We ran HSE on Cs3NaAu2AsP (space group Pm) and found that its calculated direct gap E<sub>g</sub>,dir is 0.875 eV.
When ordered In<sub>1.5</sub>Al<sub>0.5</sub>Se<sub>3</sub> (space group R3, no. 146) is calculated with HSE, the calculated direct gap E<sub>g</sub>,dir is 0.691 eV.
We ran r²SCAN on SiSe<sub>2</sub> (space group I-42d, no. 122) (under an applied pressure of 1.5 GPa) and found that its calculated direct gap E<sub>g</sub>,dir is 2.747 eV.
When CsScGeBr<sub>6</sub> (space group P312, no. 149) (shear strain of +1.5% between the [11-20] and [0001] directions) is calculated with GGA-PBEsol, the calculated direct gap E<sub>g</sub>,dir is 2.746 eV.
We ran AK13 on Hg<sub>2</sub>Zn<sub>3</sub>S<sub>4</sub>Se (space group R3m, no. 160) (lattice fixed to that of Cd<sub>2</sub>Zn<sub>3</sub>S<sub>4</sub>Se) and found that its calculated direct gap E<sub>g</sub>,dir is 1.470 eV.
We ran RS-DDH on ordered Sc<sub>0.5</sub>Al<sub>0.5</sub>N (space group P3m1, no. 156) (biaxial ε<sub>∥</sub> = +1%, (11-20) plane) and found that its calculated direct gap E<sub>g</sub>,dir is 4.537 eV.
When Cs2SN2 (space group R-3m) is calculated with AM05, the calculated direct gap E<sub>g</sub>,dir is 1.030 eV.
We ran MN15 on zinc blende HgTe (uniaxial strain ∥ [111]: +2%) and found that its calculated direct gap E<sub>g</sub>,dir is 0.917 eV. Experimentally, unstrained HgTe (F-43m) has a band gap of 0.0 eV (300 K).
We ran PBEsol+D3(BJ)+U on wurtzite-derived Zn<sub>2</sub>PN<sub>3</sub> ((010) plane strained biaxially by +2%, remaining dimensions unchanged) and found that its calculated direct gap E<sub>g</sub>,dir is 3.567 eV.
When Hg2Zn3Se2Te3 (space group R3m) (on the lattice of Cd2Zn3Se2Te3) is calculated with M06-SX, the calculated direct gap E<sub>g</sub>,dir is 0.386 eV.
We ran r²SCAN on KGaSnS<sub>4</sub> (space group I-4, no. 82) (biaxial ε<sub>∥</sub> = +0.75%, (001) plane) and found that its calculated direct gap E<sub>g</sub>,dir is 2.886 eV. As measured, unstrained KGaSnS4 (cubic, Pa-3) has a band gap of 2.1 eV.
We ran HSE06+D3(BJ) on 3R-MoSe<sub>2</sub> (space group R3m, no. 160) (uniaxial strain ∥ [11-20]: -0.75%) and found that its calculated direct gap E<sub>g</sub>,dir is 1.942 eV. Experiment gives unstrained MoSe2 (P63/mmc) a smallest direct gap of 1.57 eV (300 K, A exciton transition energy, exciton binding not added).